Calculated properties

| Compound | Space group | Theory | Remark | net magnetic moment μ [μ_B/atom] |
|---|---|---|---|---|
| C6N16 | No. 176 | HSE06 | - | 0.0 |
| Y3Se2S2 | C2/m | r²SCAN | - | 0.0 |
| Sr3Fe2O5 | No. 71 | HSE06 | - | 0.0 |
| Ag2ZrTe3 | No. 12 | HSE06 | - | 0.0 |
| Ga4GeSb2Se | No. 121 | r²SCAN | - | 0.0 |
| Hf3AlC | No. 63 | r2SCAN+rVV10 | - | 0.0 |
| Hf2Al3C4 | No. 194 | r²SCAN | - | 0.0 |
| inverse spinel Zn2SnO4 | No. 74 | r2SCAN+rVV10 | - | 0.0 |
| TmSc(BO3)2 | R-3 | HSE06 | 4f moments left out | 0.0 |
| Fe8Al2Si | No. 12 | r²SCAN | - | 1.8 |
| Sr2AlSi3 | No. 44 | r²SCAN | - | 0.0 |
| HfSnO4 | No. 65 | r2SCANh | - | 0.0 |
| LiTiVO4 | No. 78 | r2SCAN+U | - | 0.0 |
| Y3ThN4 | No. 65 | r²SCAN | - | 0.0 |
| Zr4BN2 | Cmcm | r²SCAN | - | 0.0 |
| CuCdMn2O6 | No. 12 | r2SCAN+U | - | 0.0 |
| NdNiGe2 | Cmcm | r²SCAN | 4f moments left out | 0.0 |
| Lu2AgHg | No. 225 | r2SCAN+rVV10 | - | 0.0 |
| B2 YAu | - | r2SCAN+rVV10 | - | 0.0 |
| YCuSb2 | No. 129 | r²SCAN | - | 0.0 |
| IrHgIn3 | No. 221 | r²SCAN | - | 0.0 |
| Mg2HgN2 | I4/mmm | r²SCAN | - | 0.0 |
| RhCuGa2 | No. 225 | r²SCAN | - | 0.0 |
| spinel Sn3N4 | Fd-3m | r2SCAN+rVV10 | - | 0.0 |